First-principles data

| Compound | Space group | System | Theory | Density of states within about 0.4 eV of the Fermi level [states/eV per atom] |
|---|---|---|---|---|
| Si5C | Cmc2_1, no. 36 | neutral interstitial F (F_i), 60-atom simulation cell | r2SCAN meta-GGA | 0.084 |
| ordered MgSe0.5S2.5 | C2/c, no. 15 | - | rMGGAC | 0.343 |